At the LAK on r²SCAN geometries level, a Zn atom (bonded to 4 O; 2.55 Å from the defect) at an O vacancy holding one H (charge -1; as H on metal; the missing O was bonded to 1 In, 1 Ga and 1 Zn; nearest metals In at 1.6 Å, Ga at 1.7 Å, Zn at 2.5 Å, Zn at 2.7 Å and Ga at 3.7 Å) in amorphous form of InGaZnO4 (remark: such values missed their lab check; a learned potential made the glass; metals trap two of the electrons, and in HSE06 such forms are almost never as stable as charge +1) shows a nuclear quadrupole coupling constant C_Q of ⁶⁷Zn of 35.1 MHz.

At the HSE06 on r²SCAN geometries level, a Zn atom (bonded to 4 O at 1.96 to 2.09 Å) in amorphous In-Zn mixed oxide with a molar In-to-Zn ratio of 1:2 (pristine, quenched model 1) (remark: such values missed their lab check; a learned potential made the glass) shows a nuclear quadrupole coupling constant C_Q of ⁶⁷Zn of 16.9 MHz.

According to DFT (r2SCAN), a Zn atom (bonded to 4 O at 1.92 to 2.05 Å) in amorphous In-Zn mixed oxide with a molar In-to-Zn ratio of 1:3 (pristine, quenched model 3) (remark: such values missed their lab check; a learned potential made the glass) has a nuclear quadrupole coupling constant C_Q of ⁶⁷Zn of 27.1 MHz and an asymmetry parameter η of the electric field gradient tensor of 0.48.

At the HSE06 on r²SCAN geometries level, a Zn atom (bonded to 4 O; 2.95 Å from the defect) at interstitial H (charge -1; as a hydroxyl; nearest metals Zn at 2.5 Å, Ga at 2.5 Å, In at 2.8 Å, Zn at 2.8 Å and In at 3.0 Å) in amorphous phase of In-Ga-Zn-O with 2:2:1 cation stoichiometry (remark: such values missed their lab check; a learned potential made the glass; metals trap two of the electrons, and in HSE06 such forms are almost never as stable as charge +1) shows a nuclear quadrupole coupling constant C_Q of ⁶⁷Zn of 13.4 MHz.

At the HSE06 on r²SCAN geometries level, a Zn atom (bonded to 4 O; 3.41 Å from the defect) at an O vacancy holding one H (charge +1; as H on metal; the missing O was bonded to 2 In and 1 Zn; nearest metals Zn at 1.9 Å, In at 1.9 Å, In at 2.1 Å, Zn at 3.4 Å and Zn at 3.5 Å) in amorphous In-Zn mixed oxide with a molar In-to-Zn ratio of 1:1 (remark: such values missed their lab check; a learned potential made the glass) shows a nuclear quadrupole coupling constant C_Q of ⁶⁷Zn of 20.4 MHz.

According to HSE06 on r²SCAN geometries, a Zn atom (bonded to 5 O; 3.18 Å from the defect) at interstitial H (charge -1; as H on metal; nearest metals In at 1.9 Å, Zn at 1.9 Å, Zn at 2.4 Å, In at 2.5 Å and Ga at 3.2 Å) in amorphous phase of In-Ga-Zn-O with 5:1:6 cation stoichiometry (remark: such values missed their lab check; a learned potential made the glass; usually not the lowest form at this charge) has a nuclear quadrupole coupling constant C_Q of ⁶⁷Zn of -19.8 MHz.

According to HSE06 on r²SCAN geometries, a Zn atom (bonded to 4 O; 2.96 Å from the defect) at an O vacancy holding one H (charge +1; as H on metal; the missing O was bonded to 1 In and 2 Zn; nearest metals Zn at 1.9 Å, In at 2.1 Å, Zn at 2.4 Å, Zn at 3.0 Å and Zn at 3.0 Å) in amorphous In-Ga-Zn oxide (In:Ga:Zn = 1:3:6) (remark: such values missed their lab check; a learned potential made the glass) has a nuclear quadrupole coupling constant C_Q of ⁶⁷Zn of -20.0 MHz.

At the LAK on r²SCAN geometries level, a Zn atom (bonded to 4 O; 3.27 Å from the defect) at interstitial H (charge -1; as H on metal; nearest metals Zn at 1.6 Å, Zn at 1.9 Å, Ga at 2.2 Å, Ga at 3.0 Å and Ga at 3.1 Å) in amorphous Ga-Zn mixed oxide with a molar Ga-to-Zn ratio of 1:1 (remark: such values missed their lab check; a learned potential made the glass; usually not the lowest form at this charge) shows a nuclear quadrupole coupling constant C_Q of ⁶⁷Zn of 10.5 MHz.

At the LAK on r²SCAN geometries level, a Zn atom (bonded to 4 O; 3.23 Å from the defect) at an O vacancy holding one H (charge +1; as H on metal; the missing O was bonded to 1 In and 2 Ga; nearest metals Ga at 2.1 Å, Ga at 2.4 Å, In at 2.7 Å, Zn at 3.2 Å and Zn at 3.2 Å) in amorphous phase of In-Ga-Zn-O with 2:1:2 cation stoichiometry (remark: such values missed their lab check; a learned potential made the glass) shows a nuclear quadrupole coupling constant C_Q of ⁶⁷Zn of -21.5 MHz.

At the LAK on r²SCAN geometries level, a Zn atom (bonded to 5 O; 3.59 Å from the defect) at an O vacancy holding one H (charge +1; as H on metal; the missing O was bonded to 1 In, 2 Ga and 1 Zn; nearest metals Ga at 1.8 Å, Ga at 2.1 Å, In at 2.2 Å, Zn at 2.4 Å and Zn at 3.6 Å) in amorphous phase of In-Ga-Zn-O with 1:2:1 cation stoichiometry (remark: such values missed their lab check; a learned potential made the glass) shows a nuclear quadrupole coupling constant C_Q of ⁶⁷Zn of -30.7 MHz.

At the DFT (r2SCAN) level, a Zn atom (bonded to 5 O; 3.42 Å from the defect) at an O vacancy holding one H (charge -1; as H on metal; the missing O was bonded to 2 In and 1 Ga; nearest metals In at 2.0 Å, In at 2.3 Å, Ga at 2.4 Å, Ga at 3.0 Å and Zn at 3.5 Å) in amorphous phase of In-Ga-Zn-O with 3:1:2 cation stoichiometry (remark: such values missed their lab check; a learned potential made the glass; metals trap two of the electrons, and in HSE06 such forms are almost never as stable as charge +1) shows a nuclear quadrupole coupling constant C_Q of ⁶⁷Zn of 27.8 MHz and an asymmetry parameter η of the electric field gradient tensor of 0.64.

According to r²SCAN with semicore states, a Zn atom (bonded to 4 O at 1.94 to 2.08 Å) in amorphous In-Ga-Zn oxide (In:Ga:Zn = 1:1:4) (defect-free, quenched sample 4) (remark: such values missed their lab check; a learned potential made the glass) has a nuclear quadrupole coupling constant C_Q of ⁶⁷Zn of -13.3 MHz.

At the HSE06 on r²SCAN geometries level, a Zn atom (bonded to 4 O at 1.93 to 2.00 Å) in amorphous phase of In-Ga-Zn-O with 5:1:3 cation stoichiometry (pristine, quenched model 1) (remark: such values missed their lab check; a learned potential made the glass) shows a nuclear quadrupole coupling constant C_Q of ⁶⁷Zn of -17.2 MHz.

According to LAK on r²SCAN geometries, a Zn atom (neighbours O at 1.96, 2.00, 2.06, 2.11 and 2.17 Å; nearest metal Ga at 2.75 Å; 3.37 Å from the defect) at an O vacancy (charge +2; the missing O was bonded to 3 Ga; nearest metals Ga at 2.4 Å, Ga at 2.5 Å, Ga at 2.6 Å, Ga at 2.8 Å and Zn at 3.0 Å) in amorphous Ga-Zn mixed oxide with a molar Ga-to-Zn ratio of 2:1 (remark: such values missed their lab check; a learned potential made the glass; includes a lasting rearrangement of the glass) has a nuclear quadrupole coupling constant C_Q of ⁶⁷Zn of 25.4 MHz and an asymmetry parameter η of the electric field gradient tensor of 0.45.

According to DFT (r2SCAN), a Zn atom (bonded to 3 O; to 4 O without the defect; 3.23 Å from the defect) at an O vacancy holding two H (charge +2; as one H on metal and a hydroxyl; the missing O was bonded to 2 Ga and 2 Zn; nearest metals Ga at 1.8 Å, Zn at 2.2 Å, Ga at 2.3 Å, Zn at 2.5 Å and Ga at 3.2 Å) in amorphous Ga-Zn mixed oxide with a molar Ga-to-Zn ratio of 5:1 (remark: such values missed their lab check; a learned potential made the glass) has a nuclear quadrupole coupling constant C_Q of ⁶⁷Zn of 45.5 MHz and an asymmetry parameter η of the electric field gradient tensor of 0.07.

According to HSE06 on r²SCAN geometries, a Zn atom (bonded to 4 O; to 5 O without the defect; 2.94 Å from the defect) at interstitial H (charge -1; as a hydroxyl; nearest metals Zn at 2.2 Å, In at 2.6 Å, Zn at 2.9 Å, In at 3.1 Å and In at 3.1 Å) in amorphous In-Zn mixed oxide with a molar In-to-Zn ratio of 2:1 (remark: such values missed their lab check; a learned potential made the glass; the structure isn't a minimum in HSE06; it may ionize in a larger cell; metals trap two of the electrons, and in HSE06 such forms are almost never as stable as charge +1; includes a lasting rearrangement of the glass) has a nuclear quadrupole coupling constant C_Q of ⁶⁷Zn of -14.3 MHz.

At the LAK on r²SCAN geometries level, a Zn atom (bonded to 5 O; 3.90 Å from the defect) at an O vacancy holding one H (charge -1; as H on metal; the missing O was bonded to 2 In and 1 Zn; nearest metals In at 1.6 Å, In at 2.1 Å, In at 2.2 Å, Zn at 2.6 Å and Zn at 3.1 Å) in amorphous phase of In-Ga-Zn-O with 3:1:1 cation stoichiometry (remark: such values missed their lab check; a learned potential made the glass; it may ionize in a larger cell; metals trap two of the electrons, and in HSE06 such forms are almost never as stable as charge +1) shows a nuclear quadrupole coupling constant C_Q of ⁶⁷Zn of 25.0 MHz.

According to LAK on r²SCAN geometries, a Zn atom (bonded to 4 O; 3.56 Å from the defect) at an O vacancy holding one H (charge +1; as H on metal; the missing O was bonded to 2 Ga and 1 Zn; nearest metals Ga at 1.7 Å, Zn at 2.9 Å, Ga at 3.0 Å, Zn at 3.4 Å and Zn at 3.4 Å) in amorphous Ga-Zn oxide (Ga:Zn = 1:2) (remark: such values missed their lab check; a learned potential made the glass; the sign means little, as η is near 1) has a nuclear quadrupole coupling constant C_Q of ⁶⁷Zn of 18.1 MHz.

At the LAK on r²SCAN geometries level, a Zn atom (bonded to 4 O; 2.77 Å from the defect) at an O vacancy holding one H (charge -1; as H on metal; the missing O was bonded to 1 Ga and 3 Zn; nearest metals Ga at 1.6 Å, Zn at 1.6 Å, Ga at 2.0 Å, Ga at 3.2 Å and Ga at 3.3 Å) in amorphous In-Ga-Zn oxide (In:Ga:Zn = 1:3:2) (remark: such values missed their lab check; a learned potential made the glass; it may ionize in a larger cell; metals trap two of the electrons, and in HSE06 such forms are almost never as stable as charge +1) shows a nuclear quadrupole coupling constant C_Q of ⁶⁷Zn of -22.2 MHz.

At the r²SCAN with semicore states level, a Zn atom (bonded to 4 O at 1.92 to 2.04 Å) in amorphous phase of In-Ga-Zn-O with 2:1:3 cation stoichiometry (pristine, quenched model 1) (remark: such values missed their lab check; a learned potential made the glass) shows a nuclear quadrupole coupling constant C_Q of ⁶⁷Zn of 30.1 MHz.

At the DFT (r2SCAN) level, a Zn atom (bonded to 4 O; 2.65 Å from the defect) at interstitial H (charge -1; as a hydroxyl; nearest metals Zn at 2.7 Å, Ga at 2.7 Å, Zn at 2.7 Å, In at 2.8 Å and In at 3.0 Å) in amorphous phase of In-Ga-Zn-O with 4:2:3 cation stoichiometry (remark: such values missed their lab check; a learned potential made the glass; metals trap two of the electrons, and in HSE06 such forms are almost never as stable as charge +1; includes a lasting rearrangement of the glass) shows a nuclear quadrupole coupling constant C_Q of ⁶⁷Zn of 20.5 MHz and an asymmetry parameter η of the electric field gradient tensor of 0.33.

According to HSE06 on r²SCAN geometries, a Zn atom (bonded to 4 O at 1.92 to 2.02 Å) in amorphous Ga-Zn mixed oxide with a molar Ga-to-Zn ratio of 1:5 (pristine, quenched model 2) (remark: such values missed their lab check; a learned potential made the glass) has a nuclear quadrupole coupling constant C_Q of ⁶⁷Zn of 14.9 MHz.

At the r²SCAN with semicore states level, a Zn atom (bonded to 4 O at 1.94 to 2.01 Å) in amorphous In-Zn mixed oxide with a molar In-to-Zn ratio of 1:5 (pristine, quenched model 1) (remark: such values missed their lab check; a learned potential made the glass; the sign means little, as η is near 1) shows a nuclear quadrupole coupling constant C_Q of ⁶⁷Zn of 16.4 MHz.

According to HSE06 on r²SCAN geometries, a Zn atom (bonded to 3 O and 1 H; to 3 O without the defect; 1.69 Å from the defect) at interstitial H (charge -1; as H on metal; nearest metals Zn at 1.7 Å, Zn at 1.7 Å, In at 2.5 Å, Ga at 3.0 Å and Zn at 3.2 Å) in amorphous In-Ga-Zn oxide (In:Ga:Zn = 2:1:1) (remark: such values missed their lab check; a learned potential made the glass; usually not the lowest form at this charge) has a nuclear quadrupole coupling constant C_Q of ⁶⁷Zn of -19.2 MHz.

At the LAK on r²SCAN geometries level, a Zn atom (bonded to 4 O; 2.50 Å from the defect) at interstitial H (charge +1; as a hydroxyl; nearest metals Ga at 2.5 Å, Zn at 2.5 Å, In at 3.0 Å, Ga at 3.4 Å and In at 3.4 Å) in amorphous phase of In-Ga-Zn-O with 1:4:1 cation stoichiometry (remark: such values missed their lab check; a learned potential made the glass) shows a nuclear quadrupole coupling constant C_Q of ⁶⁷Zn of 23.4 MHz.